DFT results

formula	space group	case	functional	remark	result
a shorted capacitor of polar (Pca21) Hf0.5Zr0.5O2 (001) between Si-ended CoSi2(001) electrodes	-	8 cation planes thick, ordered alloy, fluorite-type CoSi2 strained to fit the film, abrupt single-domain model, polarization counted from cubic fluorite, with 1/2 O added for each outermost cation at its top interface	r²SCAN+rVV10	not checked against measurements; the electrode is strained by up to 5.1%	shift in the average of the top and bottom electron barriers on switching the polarization from down to up -0.88 eV; up-polarity energy with respect to down polarity 0.03 J/m2; top-electrode voltage needed to cancel the built-in energy bias between the two polarities, to first order -0.03 V
α-cristobalite SiO2(101) with 4.9 Q³ silanols/nm²	-	O atom (in CHO2Ru; bonded to C and Ru; accepting an H bond from O; one of 2 alike) of the adsorbed product of the step O-Ru(C5H5)* + HCOOH → O-Ru(O2CH)* + CpH (earlier: RuCp2 binds at O-H and loses Cp as CpH), adsorbed at an areal density of 0.61/nm²	r²SCAN ΔSCF on r²SCAN+rVV10 geometries	not checked against measurements; the product may have lower forms	ΔBE(O 1s) vs. O bonded to C in HCOOH(g) -0.55 eV; O 1s binding-energy shift excluding final-state relaxation, relative to O bound to C in gaseous HCOOH 1.28 eV; final-state contribution to the O 1s core-level shift relative to O bonded to C in gas-phase HCOOH -1.83 eV
α-Al2O3	R-3c	manganese in an interstitial position (Mn_{i}), +3 charge state with 2 unpaired e⁻	r2SCAN	-	on-site IFC of Mn (softest axis) 38.0 eV/Å²; middle eigenvalue of the on-site force-constant matrix of Mn 38.0 eV/Å²; maximum principal value of the onsite force-constant tensor Φii of the manganese atom 42.0 eV/Å²
ordered In0.5Al0.5P	P-4m2	silicon on the aluminum site (SiAl), chemical potentials referenced to the elemental phases	HSE06	not checked against measurements	E_form (EF at midgap) 1.40 eV; preferred defect charge q with the electron chemical potential at mid-gap 1 e; formation energy in the +1 charge state with the Fermi level at the valence band maximum 0.27 eV
hydroxylated (001) surface of monoclinic ZrO2 with 7.5 bridging OH groups per nm²	-	O atom (in C5H7O2; bonded to C; accepting 2 H bonds from O) of reacted acetylacetone (enol) (split into C5H7O2 (on Zr) and H (on O)), adsorbed at an areal density of 0.93/nm²	PBEsol ΔSCF on r²SCAN+rVV10 geometries	not checked against measurements; other products may be lower	ΔBE(O 1s) relative to gas-phase acacH (O bonded to C) -1.19 eV
aqueous-phase In–N bond scission by HF + H3O⁺ in the InN model cluster In(OH)2(H2O)-NHIn(OH)2(H2O)	-	route starting with metal binding of the new group, in 1 M pre-associated etchant with 3 extra explicit solvent waters	ωB97M-V/SMD//B3LYP-D4	this method missed its lab check; the metal has fewer neighbors than in many solids, so may react far more easily than its film; the metal may hold too few waters; ωB97M-V's barriers on metals are below measured ones; forms with a further bridge, which can be much lower, were left out	gas-phase electronic term ΔE‡_gas of the Gibbs energy of activation at 25 °C 67.3 kJ mol⁻¹; implicit solvation term in ΔG‡ (25 °C) 3.0 kJ mol⁻¹; zero-point component ΔE_ZPE of the Gibbs activation energy at 25 °C 2.0 kJ mol⁻¹; thermal enthalpy term in the activation free energy at 25 °C -6.3 kJ mol⁻¹; contribution of the entropy of activation to ΔG‡ at 25 °C (−TΔS‡) 12.9 kJ mol⁻¹
tetragonal (P42/nmc) HfO2 co-doped with 3.12 at.% Sc and 3.12 at.% V (cation basis)	-	zero pressure, one Hf30ScVO64 SQS	PBEsol	not checked against measurements	shortest pseudocubic lattice parameter 5.046 Å; intermediate-length cell edge in the pseudocubic setting 5.048 Å; longest pseudocubic lattice constant 5.171 Å
bare wurtzite ZnO(10-10)	-	ordered monolayer of the carboxylic acid C7H6O2 (R-COOH → RCOO* + H*, R = phenyl, H* on a surface anion), 2.39 molecules per nm², 2 per cell	rev-vdW-DF2	this kind of calculation missed its lab check	film thickness from the topmost atom of the uncoated substrate to the topmost atom of the monolayer, ignoring hydrogen 4.6 Å